At the HSE level, H added to a Ga vacancy near the interface of amorphous HfO$_2$ on amorphous InGa$_3$Zn$_2$O$_8$ (depth in a-InGa$_3$Zn$_2$O$_8$ = 3.0 Å, relative to interface 1) (remark: one site in one model; a metastable level; the glass itself may hold the carrier; the passivant doesn't stay bonded at the defect; includes a wider rearrangement of the stack; its depth differs with its charge; this method missed its lab check) shows a thermodynamic charge-state transition energy (+1/0) measured from the valence band top of amorphous InGa$_3$Zn$_2$O$_8$ of 2.21 eV. At the TASK level, an O vacancy near the interface of amorphous Al2O3 on amorphous InGa3Zn2O8 (1.9 Å into the amorphous Al2O3 from interface 2, at a site bonded to 2 Al) (remark: one site in one model; one charge is only metastable; not converged with the cell's size; a lower structure may be missing; the same calculation in HSE06 missed its lab check) shows a thermodynamic charge-state transition energy (+2/+1) measured from the valence band top of amorphous InGa$_3$Zn$_2$O$_8$ of 3.97 eV and a thermodynamic charge-state transition energy (+2/0) measured from the valence band top of amorphous InGa$_3$Zn$_2$O$_8$ of 3.33 eV.